Compound & System & Theory & Remark & Segregation-induced change in ideal GB tensile strength relative to the clean GB [%] \\
\hline
Σ9 (221) symmetric tilt boundary about [1$\bar{1}$0] in fcc Ir, with Th on an Ir site & one Th atom per 0.45 nm² of boundary, pulled along its normal at 0 K with the lateral lattice held, 76-site bicrystal 5.4 Å across at its narrowest with boundaries 13 Å apart & RPBE & not checked against measurements; the boundary with Th gave way in part first, so it may depend much on the loading steps & -35.3 \\
N_i at the Σ5 (310)[001] STGB in fcc Cu & one N atom per 0.20 nm² of boundary, pulled along its normal at 0 K with the lateral lattice held, 40-site bicrystal 3.6 Å across at its narrowest with boundaries 12 Å apart & RPBE & not checked against measurements & -26.4 \\